Compound  Case  Method  Remark  Molecular adsorption energy (negative if bound) [eV]
methylated a-SiO₂ slab modeling SiOCH, bearing 2.8 Si-CH₃ groups and 1.4 OH groups per nm²  HfCl4 adsorbed on a full inhibitor layer of bis(dimethylamino)dimethylsilane (bound by SiMe2(NMe2)2 + H* → SiC4H12N* + C2H7N; 0.7 per nm²), slab cell with a surface area of 1.45 nm²  ωB97M-V//r²SCAN+rVV10  not checked against measurements; one patch of a glass that a learned potential made; the slab may have a lower form  -0.54